* MnCdAc2O6 (C2/m): r2SCAN+U shifted to the HSE06 gap RI (long-wavelength limit) 2.26, high-frequency dielectric constant 5.09, 589 nm refractive index 2.35, birefringence in the long-wavelength limit 0.034, birefringence at a wavelength of 589 nm 0.040, Abbe number 16
* VMgLi2O4 (P2/m): r2SCAN+U shifted to the HSE06 gap RI (long-wavelength limit) 1.99, high-frequency dielectric constant 3.97, 589 nm refractive index 2.05, birefringence in the long-wavelength limit 0.267, birefringence at a wavelength of 589 nm 0.302, Abbe number 25
* C14H13NO4S (P21): r2SCAN+rVV10 shifted to the HSE06 gap RI (long-wavelength limit) 1.77, high-frequency dielectric constant 3.13, 589 nm refractive index 1.81, birefringence in the long-wavelength limit 0.173, birefringence at a wavelength of 589 nm 0.200, Abbe number 25
* Cu2KCs3As2 (Pm): r2SCAN+rVV10 shifted to the HSE06 gap RI (long-wavelength limit) 2.54, high-frequency dielectric constant 6.45, 589 nm refractive index 3.05, birefringence in the long-wavelength limit 0.269, birefringence at a wavelength of 589 nm 0.768, lowest photon energy with direct absorption coefficient α_dir ≥ 1 μm⁻¹ 1.69 eV
* Eu2CsCl5 (I4/mcm): r2SCAN+rVV10 shifted to the HSE06 gap RI (long-wavelength limit) 1.75, high-frequency dielectric constant 3.05, 589 nm refractive index 1.78, birefringence in the long-wavelength limit 0.054, birefringence at a wavelength of 589 nm 0.068, Abbe number 25
* PaCr2CuO8 (I-4m2): r2SCAN+U shifted to the HSE06 gap RI (long-wavelength limit) 2.67, high-frequency dielectric constant 7.13, 589 nm refractive index 3.46, birefringence in the long-wavelength limit 0.053, birefringence at a wavelength of 589 nm 0.492, lowest photon energy with direct absorption coefficient α_dir ≥ 1 μm⁻¹ 1.64 eV
* K2BeO2 (P21/c): r2SCAN shifted to the HSE06 gap RI (long-wavelength limit) 1.60, high-frequency dielectric constant 2.56, 589 nm refractive index 1.62, birefringence in the long-wavelength limit 0.013, birefringence at a wavelength of 589 nm 0.015, Abbe number 46
* OsK2Cs2O4 (C2/m): r2SCAN shifted to the HSE06 gap RI (long-wavelength limit) 1.92, high-frequency dielectric constant 3.67, 589 nm refractive index 2.05, birefringence in the long-wavelength limit 0.215, birefringence at a wavelength of 589 nm 0.375, lowest photon energy with direct absorption coefficient α_dir ≥ 1 μm⁻¹ 2.15 eV
* EuHP4O12 (P-1): r2SCAN shifted to the HSE06 gap RI (long-wavelength limit) 1.56, high-frequency dielectric constant 2.44, 589 nm refractive index 1.57, birefringence in the long-wavelength limit 0.045, birefringence at a wavelength of 589 nm 0.050, Abbe number 58
* PuGaSrO5 (C2/c): r2SCAN shifted to the HSE06 gap RI (long-wavelength limit) 1.99, high-frequency dielectric constant 3.94, 589 nm refractive index 2.06, birefringence in the long-wavelength limit 0.078, birefringence at a wavelength of 589 nm 0.122, lowest photon energy with direct absorption coefficient α_dir ≥ 1 μm⁻¹ 2.85 eV
* C6H14S2Te (P-1): r2SCAN+rVV10 shifted to the HSE06 gap RI (long-wavelength limit) 1.91, high-frequency dielectric constant 3.66, 589 nm refractive index 1.99, birefringence in the long-wavelength limit 0.306, birefringence at a wavelength of 589 nm 0.389, Abbe number 16
* GaCo2YSr2O7 (Ima2): r2SCAN+U shifted to the HSE06 gap RI (long-wavelength limit) 1.96, high-frequency dielectric constant 3.86, 589 nm refractive index 2.02, birefringence in the long-wavelength limit 0.015, birefringence at a wavelength of 589 nm 0.024, Abbe number 24